DFT results

Calculations on a Ge vacancy near the relaxed Si₀.₂₅Ge₀.₇₅(001)/SiO₂ interface (4.7 Å into the Si0.25Ge0.75 from interface 2, at a site bonded to 3 Ge + 1 Si) with hybrid DFT (HSE06) (remark: one site in one model; one charge is only metastable; includes a wider rearrangement of the stack; not converged with the cell's size; a broken-symmetry spin state; this method missed its lab check) yield a transition level above valence band of Si0.25Ge0.75 (-2/-3) of 0.88 eV, a transition level below conduction band of Si0.25Ge0.75 (-2/-3) of -0.05 eV, a transition level above valence band of amorphous SiO2 (-2/-3) of 5.25 eV and a transition level below conduction band of amorphous SiO2 (-2/-3) of 2.22 eV.